We ran PBEsol (partly with r²SCAN force constants) + T-matrix and Boltzmann transport on interstitial P in zinc-blende AlAs in F-43m (charge -1, no free-carrier scattering, 1e20 defects/cm³) (remark: the same calculation in r2SCAN missed its lab check on dopants that give free carriers; the defect's scattering is probably a little low; from a small supercell, whose images affect the defect strongly) and found that its thermal conductivity (lattice part, 200 K) is 32.7 W/mK, its thermal conductivity (lattice part, 400 K) is 20.1 W/mK and its thermal conductivity (lattice part, 600 K) is 14.8 W/mK.

We ran HSE06 (partly with r²SCAN force constants) + T-matrix and Boltzmann transport on an Al interstitial (Alᵢ) in B1 magnesium oxide (charge state +1, free-carrier scattering neglected, defect concentration 1 × 10²⁰ cm⁻³) (remark: the same calculation in r2SCAN missed its lab check on dopants that give free carriers; the defect's scattering is probably a little low) and found that its thermal conductivity (lattice part, 200 K) is 40.9 W/mK, its thermal conductivity (lattice part, 400 K) is 24.6 W/mK and its thermal conductivity (lattice part, 600 K) is 17.5 W/mK.

When an As dopant on a N site (As_{N}) in β-silicon nitride (Wyckoff 6h (N), charge -2, As off-centre, without free-carrier scattering, 1e20 cm⁻³ defects, averaged over crystal directions) is calculated with PBEsol (partly with r²SCAN force constants) + T-matrix and Boltzmann transport (remark: the same calculation in r2SCAN missed its lab check on dopants that give free carriers; the defect's scattering is probably a little low; may not be converged in the phonon mesh; this method makes the pure crystal's conductivity far too high), the thermal conductivity (lattice part, 200 K) is 70.4 W/mK, the thermal conductivity (lattice part, 400 K) is 42.6 W/mK and the thermal conductivity (lattice part, 600 K) is 32.3 W/mK.

We ran r²SCAN + T-matrix and Boltzmann transport on a Si dopant on a Te site (Si_{Te}) in cubic zinc telluride (charge state -2, free-carrier scattering neglected, defect concentration 1 × 10²⁰ cm⁻³) (remark: this method missed its lab check on dopants that give free carriers; the defect's scattering is probably a little low; the change in the bonds probably reaches beyond the atoms calculated) and found that its thermal conductivity (lattice part, 200 K) is 20.2 W/mK, its thermal conductivity (lattice part, 400 K) is 10.4 W/mK and its thermal conductivity (lattice part, 600 K) is 6.71 W/mK.

We ran HSE06 (partly with r²SCAN force constants) + T-matrix and Boltzmann transport on K on Si's site in diamond cubic Si in Fd-3m (neutral, 1 unpaired electron, K relaxed off the site, 1e20 defects/cm³) (remark: the same calculation in r2SCAN missed its lab check; leaves out scattering by the defect's spin or reorientation; from a small supercell, whose images affect the defect strongly; rough, as an atom is too loosely held to be harmonic) and found that its thermal conductivity (lattice part, 200 K) is 75.6 W/mK, its thermal conductivity (lattice part, 400 K) is 45.2 W/mK and its thermal conductivity (lattice part, 600 K) is 33.9 W/mK.

We ran r²SCAN + T-matrix and Boltzmann transport on a C dopant on a N site (C_{N}) in wurtzite indium nitride (uncharged, 1 unpaired spin per defect, 1×10^20 defects per cm³, mean over directions) (remark: this method missed its lab check; leaves out scattering by the defect's spin or reorientation; rough, as its electronic state depends on the k-points; sensitive to a small gap between the defect's levels) and found that its thermal conductivity (lattice part, 200 K) is 75.1 W/mK, its thermal conductivity (lattice part, 400 K) is 45.2 W/mK and its thermal conductivity (lattice part, 600 K) is 32.0 W/mK.

We ran PBEsol (partly with r²SCAN force constants) + T-matrix and Boltzmann transport on a Gd dopant on an In site (Gd_{In}) in c-indium(III) oxide (indium site of C2 point symmetry, uncharged, [defect] = 1 × 10²⁶ m⁻³) (remark: the same calculation in r2SCAN missed its lab check) and found that its thermal conductivity (lattice part, 200 K) is 20.2 W/mK, its thermal conductivity (lattice part, 400 K) is 8.85 W/mK and its thermal conductivity (lattice part, 600 K) is 5.92 W/mK.

When a Cu dopant on a Si site (Cu_{Si}) in β-silicon carbide (defect conc. 1E20/cm3, q = -1, 2 unpaired e⁻, excl. free-carrier scattering) is calculated with r²SCAN + T-matrix and Boltzmann transport (remark: this method missed its lab check on dopants that give free carriers; the defect's scattering is probably a little low; leaves out scattering by the defect's spin or reorientation; may not be converged in the phonon mesh; rough, as its electronic state depends on the k-points; sensitive to a small gap between the defect's levels), the thermal conductivity (lattice part, 200 K) is 165 W/mK, the thermal conductivity (lattice part, 400 K) is 118 W/mK and the thermal conductivity (lattice part, 600 K) is 91.7 W/mK.

When a N interstitial (Nᵢ) in wurtzite zinc oxide in P6₃mc (charge state +1, 2 unpaired electrons, free-carrier scattering neglected, defect concentration 1 × 10²⁰ cm⁻³, directionally averaged) is calculated with PBEsol (partly with r²SCAN force constants) + T-matrix and Boltzmann transport (remark: the same calculation in r2SCAN missed its lab check on dopants that give free carriers; the defect's scattering is probably a little low; leaves out scattering by the defect's spin or reorientation; from a small supercell, whose images affect the defect strongly), the thermal conductivity (lattice part, 200 K) is 54.6 W/mK, the thermal conductivity (lattice part, 400 K) is 25.9 W/mK and the thermal conductivity (lattice part, 600 K) is 16.4 W/mK.

When a Cr dopant on an Al site (Cr_{Al}) in wurtzite aluminum nitride (charge state -1, 4 unpaired electrons, free-carrier scattering neglected, defect concentration 1 × 10²⁰ cm⁻³, directionally averaged) is calculated with r²SCAN + T-matrix and Boltzmann transport (remark: this method missed its lab check on dopants that give free carriers; the defect's scattering is probably a little low; leaves out scattering by the defect's spin or reorientation), the thermal conductivity (lattice part, 200 K) is 188 W/mK, the thermal conductivity (lattice part, 400 K) is 108 W/mK and the thermal conductivity (lattice part, 600 K) is 78.3 W/mK.

When a Cd dopant on an In site (Cd_{In}) in ZB indium arsenide (charge state -1, free-carrier scattering neglected, defect concentration 1 × 10²⁰ cm⁻³) is calculated with PBEsol (partly with r²SCAN force constants) + T-matrix and Boltzmann transport (remark: the same calculation in r2SCAN missed its lab check on dopants that give free carriers; the defect's scattering is probably a little low; the host's gap nearly or wholly closes in this functional), the thermal conductivity (lattice part, 200 K) is 27.6 W/mK, the thermal conductivity (lattice part, 400 K) is 12.5 W/mK and the thermal conductivity (lattice part, 600 K) is 7.68 W/mK.

We ran HSE06 (partly with r²SCAN force constants) + T-matrix and Boltzmann transport on a Ta dopant on a Ga site (Ta_{Ga}) in zinc-blende gallium arsenide (charge state +1, 1 unpaired electron, free-carrier scattering neglected, defect concentration 1 × 10²⁰ cm⁻³) (remark: the same calculation in r2SCAN missed its lab check on dopants that give free carriers; the defect's scattering is probably a little low; leaves out scattering by the defect's spin or reorientation; from a small supercell, whose images affect the defect strongly; rough, as its distortion may be an artifact of one k-point; the force constants are rough) and found that its thermal conductivity (lattice part, 200 K) is 30.1 W/mK, its thermal conductivity (lattice part, 400 K) is 18.0 W/mK and its thermal conductivity (lattice part, 600 K) is 13.0 W/mK.